Q: What does optB86b-vdW give for a stack of MoSe2, MoSe2 and WSe2 (bottom to top) in AbA BcB CbC stacking (stacking written from the bottom layer up, anion sites capitalized, lattice mismatch fully accommodated by strain) (remark: not checked against measurements)?
A: The VBM energy with the top-side vacuum level set to zero is -5.186 eV and the conduction-band minimum (CBM) measured from the upper-surface vacuum level is -4.138 eV.

Q: What does rev-vdW-DF2 give for monolayer SnS2 on monolayer GaS (parallel, AbbA CaB stacking) (stacking written from the bottom layer up, anion sites capitalized, lattice mismatch fully accommodated by strain) (remark: not checked against measurements)?
A: The VBM energy with the top-side vacuum level set to zero is -6.301 eV and the conduction-band minimum (CBM) measured from the upper-surface vacuum level is -5.437 eV.

Q: What does rev-vdW-DF2 give for a rhombohedrally stacked H-MoTe2 bilayer (AbA/BcB from bottom to top) (biaxially strained by -1%, stacking written from the bottom layer up, anion sites capitalized) (remark: not checked against measurements)?
A: The VBM energy with the top-side vacuum level set to zero is -5.046 eV and the conduction-band minimum (CBM) measured from the upper-surface vacuum level is -4.074 eV.

Q: What does r2SCAN+rVV10 give for a 4-layer stack of InSe in AbbA BccB CbbC AccA stacking (sites lettered from the bottom, anions in capitals) (remark: not checked against measurements)?
A: The valence band maximum with respect to the top-side vacuum level, at 0.11 of the Γ→K distance is -5.734 eV, the layer 1 character of the valence-band maximum (bottom layer = 1) is 16 %, the layer 2 character of the valence-band maximum (bottom layer = 1) is 34 %, the layer 3 character of the valence-band maximum (bottom layer = 1) is 34 %, the layer 4 character of the valence-band maximum (bottom layer = 1) is 16 % and the E_CBM(Γ) − E_vac (top side) is -4.550 eV.

Task: estimate the rev-vdW-DF2 with spin-orbit coupling result for a WS2 multilayer consisting of 3 layers in AbA-CaC-AcA registry (stacking written from the bottom layer up, anion sites capitalized) (remark: not checked against measurements).
Answer: valence-band maximum (VBM) at Γ vs. vacuum above the slab -5.415 eV, layer 1 character of the valence-band maximum (bottom layer = 1) 26 %, layer 2 character of the valence-band maximum (bottom layer = 1) 56 %, layer 3 character of the valence-band maximum (bottom layer = 1) 17 %, CBM at 0.53 of Γ→K vs. vacuum (top surface) -4.310 eV and proportion of the conduction-band-edge state localised in layer 1 from the bottom 23 %

Q: What does r2SCAN+rVV10 give for monolayer BN on a polar monolayer of α-In2Se3-type In2Te3 (√3×√3 on 1×1 cells, rotated by 30°, the polar layer strained to fit, the polar layer's dipole away from BN, which lies on its sixfold side) (remark: not checked against measurements)?
A: The valence band maximum relative to the vacuum above (at 0.29 of the way from Γ to M in the supercell's folded zone) is -5.609 eV, the layer 1 character of the valence-band maximum (bottom layer = 1) is 99 %, the layer 2 character of the valence-band maximum (bottom layer = 1) is 1 %, the conduction band minimum relative to the vacuum above (at M in the supercell's folded zone) is -4.613 eV, the proportion of the conduction-band-edge state localised in layer 1 from the bottom is 100 % and the proportion of the conduction-band-edge state localised in layer 2 from the bottom is 0.00 %.

Q: What does rev-vdW-DF2 give for a 4-layer stack of BN in Ab Bc Ab Bc stacking (sites lettered from the bottom, anions in capitals) (remark: not checked against measurements)?
A: The VBM energy with the top-side vacuum level set to zero is -5.903 eV and the conduction-band minimum (CBM) measured from the upper-surface vacuum level is -1.590 eV.

Task: estimate the rev-vdW-DF2 with spin-orbit coupling result for a bilayer of α-In2Se3 (fourfold side down) on α-In2Se3 (fourfold side up) in AcBbA CbBaC stacking (stacking written from the bottom layer up, anion sites capitalized) (remark: not checked against measurements).
Answer: valence-band maximum (VBM) at Γ vs. vacuum above the slab -6.423 eV, layer 1 character of the valence-band maximum (bottom layer = 1) 50 %, layer 2 character of the valence-band maximum (bottom layer = 1) 50 %, E_CBM(Γ) − E_vac (top side) -6.010 eV, proportion of the conduction-band-edge state localised in layer 1 from the bottom 50 % and proportion of the conduction-band-edge state localised in layer 2 from the bottom 50 %

Q: What does DFT (LDA) give for an antiparallel bilayer of MoS2 in AbA CbC stacking (stacking written from the bottom layer up, anion sites capitalized) (remark: not checked against measurements)?
A: The VBM energy with the top-side vacuum level set to zero is -5.692 eV and the conduction-band minimum (CBM) measured from the upper-surface vacuum level is -4.411 eV.

Q: What does DFT (LDA) give for a 180°-twisted SnSe2 bilayer with AbC AcB stacking (out-of-plane pressure of 2 GPa, stacking labeled bottom to top, anions in uppercase) (remark: not checked against measurements)?
A: The VBM energy with the top-side vacuum level set to zero is -5.949 eV and the conduction-band minimum (CBM) measured from the upper-surface vacuum level is -5.470 eV.

Q: What does DFT-r2SCAN give for monolayer SnTe (SnS type) (subjected to +4% biaxial strain, after structural optimization of a polar input geometry) (remark: not checked against measurements)?
A: The VBM energy with the top-side vacuum level set to zero is -4.811 eV and the conduction-band minimum (CBM) measured from the upper-surface vacuum level is -3.516 eV.

Q: What does DFT (LDA) give for 1L PtSe2 on 1L ZrS2 with parallel alignment and AbC-AbC stacking order (stacking written from the bottom layer up, anion sites capitalized, lattice mismatch fully accommodated by strain) (remark: not checked against measurements)?
A: The VBM energy with the top-side vacuum level set to zero is -5.711 eV and the conduction-band minimum (CBM) measured from the upper-surface vacuum level is -5.501 eV.